InGe7 (P-43m)
functional: isotropic Eliashberg theory in PBEsol
superconducting temperature by isotropic Eliashberg theory: 1.6 K

Y4GaAlSi6 (P-6m2)
functional: isotropic Eliashberg theory in r2SCAN
superconducting temperature by isotropic Eliashberg theory: 7.4 K

SrAu2Si2 (P4/nmm)
functional: isotropic Eliashberg theory in PBEsol
superconducting temperature by isotropic Eliashberg theory: 0.8 K

NbOs3 (Pm-3m)
functional: isotropic Eliashberg theory in PBEsol
superconducting temperature by isotropic Eliashberg theory: 8.1 K

Ti3Se4S2 (P-3m1)
functional: isotropic Eliashberg theory in PBEsol
superconducting temperature by isotropic Eliashberg theory: 0.3 K

Hf2V3Os (R-3m)
functional: isotropic Eliashberg theory in PBEsol
superconducting temperature by isotropic Eliashberg theory: 0.0 K

PdAgPb4 (I422)
functional: isotropic Eliashberg theory in PBEsol
superconducting temperature by isotropic Eliashberg theory: 1.4 K

Zr6ReBi2 (P-62m)
functional: isotropic Eliashberg theory in PBEsol
superconducting temperature by isotropic Eliashberg theory: 14.1 K